Simulation summary

* Ba2O6SnZr (P4/mmm), uniaxial strain ∥ [001]: -1%: DFT (PBEsol) energy difference ΔE with respect to the unstrained lattice 1.320 meV atom⁻¹, applied uniaxial stress (σ > 0 for tension) -2.794 GPa
* NaTl-type lithium aluminide, (111) in-plane biaxial strain of +2%, no out-of-plane cell relaxation: MACE-MPA-0 (machine-learned potential) energy difference ΔE with respect to the unstrained lattice 5.122 meV atom⁻¹, average in-plane stress (σxx + σyy)/2 (tensile > 0) 2.468 GPa
* silicon dicarbide (P-3m1), (0001)-plane biaxial strain: +0.5%: PET-OMAD-S (machine-learned potential) energy difference ΔE with respect to the unstrained lattice 0.739 meV atom⁻¹, average in-plane stress (σxx + σyy)/2 (tensile > 0) 2.671 GPa
* fergusonite lutetium tantalate (C2/c), (010)-plane biaxial strain: -0.5%: DFT (PBE) energy difference ΔE with respect to the unstrained lattice 0.811 meV atom⁻¹, average in-plane stress (σxx + σyy)/2 (tensile > 0) -1.905 GPa
* NiPt3Si4 (Pmc21), (001)-plane biaxial strain: -1.5%: DFT (PBE) (remark: doubtful) energy difference ΔE with respect to the unstrained lattice 5.721 meV atom⁻¹
* ordered W0.75Mo0.25O3 (I4mm), uniaxial strain ∥ [110]: -2.4%, transverse dimensions constant: r2SCAN meta-GGA (remark: doubtful: two programs disagree under PBEsol) energy difference ΔE with respect to the unstrained lattice 9.299 meV atom⁻¹
* NbSi6Ta2 (C222), (001)-plane biaxial strain: -1.5%: CHGNet 0.3.0 (machine-learned potential) energy difference ΔE with respect to the unstrained lattice 4.496 meV atom⁻¹, average in-plane stress (σxx + σyy)/2 (tensile > 0) -3.186 GPa
* Bi2PbSe4, freestanding sheet, uniaxial strain of +1% in the sheet plane, transverse to the shortest primitive vector: WC energy difference ΔE with respect to the unstrained lattice 0.554 meV atom⁻¹, uniaxial stress as force per unit width (positive for tension) 0.801 N/m
* Cu2GaO4Sc (P-3m1), (0001) in-plane biaxial strain of +3%, no out-of-plane cell relaxation: MACE-MPA-0 (machine-learned potential) energy difference ΔE with respect to the unstrained lattice 18.18 meV atom⁻¹, average in-plane stress (σxx + σyy)/2 (tensile > 0) 7.493 GPa
* Heusler MnPd2Sb (Fm-3m), -0.8% uniaxial strain along [001]: MACE-MPA-0 (machine-learned potential) energy difference ΔE with respect to the unstrained lattice 0.034 meV atom⁻¹, applied uniaxial stress (σ > 0 for tension) -0.079 GPa
* Hf2O8SiTi (I-4m2), uniaxial strain ∥ [110]: +2.4%, transverse dimensions constant: optB88-vdW energy difference ΔE with respect to the unstrained lattice 5.645 meV atom⁻¹, applied uniaxial stress (σ > 0 for tension) 6.460 GPa
* B1 strontium sulfide, uniaxial strain ∥ [001]: +3%: PET-MAD-S 1.6 (machine-learned potential) energy difference ΔE with respect to the unstrained lattice 7.746 meV atom⁻¹, applied uniaxial stress (σ > 0 for tension) 2.810 GPa